transition-state theory with Eckart tunneling on PBE0-D3(BJ)//ωB97X-D3(BJ) predicts that the gas-phase formation of RuH(O)F3 and SiHCl2F from RuOF4 and SiH2Cl2 via ligand exchange (remark: not checked against measurements) has a log10 of the bimolecular rate constant in cm³/(molecule·s) at 100 °C (high-pressure limit) of -21.7, a log10 of the bimolecular rate constant in cm³/(molecule·s) at 200 °C (high-pressure limit) of -20.2, a log10 of the bimolecular rate constant in cm³/(molecule·s) at 300 °C (high-pressure limit) of -19.2 and a log10 of the bimolecular rate constant in cm³/(molecule·s) at 400 °C (high-pressure limit) of -18.5.

transition-state theory with Eckart tunneling on PW6B95-D3(BJ)//ωB97X-D3(BJ) gives the gas-phase protolysis Ir(cod)Cp + CH3OH → Ir(CH3O)(cod) + CpH (cod: 1,5-cyclooctadiene) (remark: the same calculation in ωB97M-V missed its lab check on rates) a log10 of the bimolecular rate constant in cm³/(molecule·s) at 100 °C (high-pressure limit) of -34.4, a log10 of the bimolecular rate constant in cm³/(molecule·s) at 200 °C (high-pressure limit) of -28.9, a log10 of the bimolecular rate constant in cm³/(molecule·s) at 300 °C (high-pressure limit) of -25.9 and a log10 of the bimolecular rate constant in cm³/(molecule·s) at 400 °C (high-pressure limit) of -24.1.